Simulation summary

1. EuLiF3 (Pm-3m, no. 221): DFT-r2SCAN electron density-of-states effective mass 0.57 mₑ, effective density of states at the conduction band edge at 300 K 1.1e+19 cm⁻³, energy separation to the next conduction band of the same spin 0.00 eV, absolute energy difference between the majority- and minority-spin conduction band edges 0.93 eV, effective mass of a hole (m*h) 39 mₑ, splitting between the top valence band and the next same-spin band 0.00 eV
2. manganese tetrafluoride (C2/c, no. 15): r²SCAN+U+rVV10 electron density-of-states effective mass 7.8 mₑ, effective density of states at the conduction band edge at 300 K 5.5e+20 cm⁻³, energy separation to the next conduction band of the same spin 0.35 eV, effective mass of a hole (m*h) 17 mₑ, hole DOS mass mdh 17 mₑ, effective DOS Nv (T = 300 K) 1.8e+21 cm⁻³
3. TlSbP2Se6 (P2_1, no. 4): r²SCAN+rVV10 electron density-of-states effective mass 2.3 mₑ, effective density of states at the conduction band edge at 300 K 8.9e+19 cm⁻³, energy offset of the second conduction band from the first 0.00 eV, effective mass of a hole (m*h) 1.5 mₑ, hole DOS mass mdh 2.0 mₑ, effective DOS Nv (T = 300 K) 7.2e+19 cm⁻³
4. C10H10O2S2 (C2/c, no. 15): r²SCAN+rVV10 electron density-of-states effective mass 2.6 mₑ, effective density of states at the conduction band edge at 300 K 1e+20 cm⁻³, energy offset of the second conduction band from the first 0.04 eV, effective mass of a hole (m*h) 11 mₑ, hole DOS mass mdh 11 mₑ, effective DOS Nv (T = 300 K) 9.3e+20 cm⁻³
5. Cs2MnTiTe4 (Fddd): r²SCAN+rVV10 electron density-of-states effective mass 1.6 mₑ, effective density of states at the conduction band edge at 300 K 4.9e+19 cm⁻³, energy separation to the next conduction band of the same spin 0.00 eV, absolute energy difference between the majority- and minority-spin conduction band edges 0.39 eV, effective mass of a hole (m*h) 0.89 mₑ, hole DOS mass mdh 1.0 mₑ
6. Na2ZnSbH (P21/m): DFT-r2SCAN electron density-of-states effective mass 1.6 mₑ, effective density of states at the conduction band edge at 300 K 5e+19 cm⁻³, energy offset of the second conduction band from the first 0.00 eV, effective mass of a hole (m*h) 0.75 mₑ, hole DOS mass mdh 2.9 mₑ, effective DOS Nv (T = 300 K) 1.3e+20 cm⁻³
7. MgBi4S7 (Cm, no. 8): r²SCAN+rVV10 electron density-of-states effective mass 0.52 mₑ, effective density of states at the conduction band edge at 300 K 9.4e+18 cm⁻³, energy offset of the second conduction band from the first 0.16 eV, effective mass of a hole (m*h) 0.56 mₑ, hole DOS mass mdh 0.93 mₑ, effective DOS Nv (T = 300 K) 2.3e+19 cm⁻³
8. PbCu2(AsO4)(OH)3·2H2O (P21/c): r²SCAN+rVV10 electron density-of-states effective mass 20 mₑ, effective density of states at the conduction band edge at 300 K 2.2e+21 cm⁻³, energy separation to the next conduction band of the same spin 0.00 eV, effective mass of a hole (m*h) 30 mₑ, hole effective mass parallel to the layers 30 mₑ, hole DOS mass mdh 12 mₑ
9. VAg3Se4 (P-43m, no. 215): r²SCAN+rVV10 electron density-of-states effective mass 12 mₑ, effective density of states at the conduction band edge at 300 K 1e+21 cm⁻³, energy offset of the second conduction band from the first 0.00 eV, effective mass of a hole (m*h) 0.69 mₑ, hole DOS mass mdh 1.8 mₑ, effective DOS Nv (T = 300 K) 6.3e+19 cm⁻³
10. Mn2YS4 (P-1, no. 2): DFT-r2SCAN electron density-of-states effective mass 2.4 mₑ, effective density of states at the conduction band edge at 300 K 9.3e+19 cm⁻³, energy separation to the next conduction band of the same spin 0.00 eV, effective mass of a hole (m*h) 7.7 mₑ, hole DOS mass mdh 6.7 mₑ, effective DOS Nv (T = 300 K) 4.3e+20 cm⁻³
11. CaAlB3O7 (Cmme): DFT-r2SCAN electron density-of-states effective mass 0.96 mₑ, effective density of states at the conduction band edge at 300 K 2.4e+19 cm⁻³, energy offset of the second conduction band from the first 0.39 eV, effective mass of a hole (m*h) 2.6 mₑ, hole DOS mass mdh 8.2 mₑ, effective DOS Nv (T = 300 K) 5.9e+20 cm⁻³
12. EuSc2O4 (Fd-3m): DFT-r2SCAN electron density-of-states effective mass 1.3 mₑ, effective density of states at the conduction band edge at 300 K 3.7e+19 cm⁻³, energy separation to the next conduction band of the same spin 0.00 eV, effective mass of a hole (m*h) 32 mₑ, hole DOS mass mdh 42 mₑ, effective DOS Nv (T = 300 K) 6.9e+21 cm⁻³
13. Sr2Si2Se5 (P2_1/c, no. 14): r²SCAN+rVV10 electron density-of-states effective mass 2.1 mₑ, effective density of states at the conduction band edge at 300 K 7.7e+19 cm⁻³, energy offset of the second conduction band from the first 0.00 eV, effective mass of a hole (m*h) 1.4 mₑ, hole DOS mass mdh 2.0 mₑ, effective DOS Nv (T = 300 K) 7.2e+19 cm⁻³
14. C9H10Br3NO (P-1, no. 2): r²SCAN+rVV10 electron density-of-states effective mass 3.1 mₑ, effective density of states at the conduction band edge at 300 K 1.4e+20 cm⁻³, energy offset of the second conduction band from the first 0.16 eV, effective mass of a hole (m*h) 8.8 mₑ, hole DOS mass mdh 6.9 mₑ, effective DOS Nv (T = 300 K) 4.5e+20 cm⁻³
15. HgBiRbF6 (P312, no. 149): DFT-r2SCAN electron density-of-states effective mass 16 mₑ, effective density of states at the conduction band edge at 300 K 1.6e+21 cm⁻³, energy offset of the second conduction band from the first 1.61 eV, effective mass of a hole (m*h) 9.3 mₑ, hole DOS mass mdh 16 mₑ, effective DOS Nv (T = 300 K) 1.7e+21 cm⁻³
16. Tl2NaSbO6 (R3, no. 146): DFT-r2SCAN electron density-of-states effective mass 0.24 mₑ, effective density of states at the conduction band edge at 300 K 3e+18 cm⁻³, energy offset of the second conduction band from the first 3.13 eV, effective mass of a hole (m*h) 5.6 mₑ, hole DOS mass mdh 13 mₑ, effective DOS Nv (T = 300 K) 1.2e+21 cm⁻³
17. TlIn3Br4 (Cmmm): r²SCAN+rVV10 electron density-of-states effective mass 0.55 mₑ, effective density of states at the conduction band edge at 300 K 1e+19 cm⁻³, energy offset of the second conduction band from the first 0.00 eV, effective mass of a hole (m*h) 0.29 mₑ, hole DOS mass mdh 0.43 mₑ, effective DOS Nv (T = 300 K) 7.1e+18 cm⁻³
18. Ag2CeRb2Se4 (C2/m, no. 12): r²SCAN+rVV10 electron density-of-states effective mass 27 mₑ, effective density of states at the conduction band edge at 300 K 3.5e+21 cm⁻³, energy offset of the second conduction band from the first 0.01 eV, effective mass of a hole (m*h) 1.3 mₑ, hole DOS mass mdh 3.2 mₑ, effective DOS Nv (T = 300 K) 1.4e+20 cm⁻³
19. PaTl2SbO6 (Fm-3m, no. 225): DFT-r2SCAN electron density-of-states effective mass 19 mₑ, effective density of states at the conduction band edge at 300 K 2e+21 cm⁻³, energy offset of the second conduction band from the first 0.20 eV, effective mass of a hole (m*h) 0.61 mₑ, hole DOS mass mdh 1.9 mₑ, effective DOS Nv (T = 300 K) 6.4e+19 cm⁻³
20. NpPaLiO6 (P-31c, no. 163): DFT-r2SCAN electron density-of-states effective mass 28 mₑ, effective density of states at the conduction band edge at 300 K 3.8e+21 cm⁻³, energy separation to the next conduction band of the same spin 0.00 eV, hole DOS mass mdh 41 mₑ, effective DOS Nv (T = 300 K) 6.5e+21 cm⁻³, splitting between the top valence band and the next same-spin band 0.21 eV
21. C8H12N2O3 (P2_1, no. 4): r²SCAN+rVV10 electron density-of-states effective mass 6.1 mₑ, effective density of states at the conduction band edge at 300 K 3.8e+20 cm⁻³, energy offset of the second conduction band from the first 0.00 eV, effective mass of a hole (m*h) 4.8 mₑ, hole DOS mass mdh 4.2 mₑ, effective DOS Nv (T = 300 K) 2.1e+20 cm⁻³
22. CsNaMg2Bi2 (P4mm): r²SCAN+rVV10 electron density-of-states effective mass 0.10 mₑ, effective density of states at the conduction band edge at 300 K 8.2e+17 cm⁻³, energy offset of the second conduction band from the first 0.97 eV, effective mass of a hole (m*h) 0.49 mₑ, hole DOS mass mdh 2.5 mₑ, effective DOS Nv (T = 300 K) 1e+20 cm⁻³
23. Rb7O2Br3 (I4/mmm, no. 139): r²SCAN+rVV10 electron density-of-states effective mass 0.39 mₑ, effective density of states at the conduction band edge at 300 K 6.2e+18 cm⁻³, energy offset of the second conduction band from the first 0.85 eV, effective mass of a hole (m*h) 1.5 mₑ, hole DOS mass mdh 5.1 mₑ, effective DOS Nv (T = 300 K) 2.9e+20 cm⁻³
24. TlRbCs2F4 (P2/m, no. 10): DFT-r2SCAN electron density-of-states effective mass 0.71 mₑ, effective density of states at the conduction band edge at 300 K 1.5e+19 cm⁻³, energy offset of the second conduction band from the first 0.79 eV, effective mass of a hole (m*h) 2.9 mₑ, hole DOS mass mdh 3.6 mₑ, effective DOS Nv (T = 300 K) 1.7e+20 cm⁻³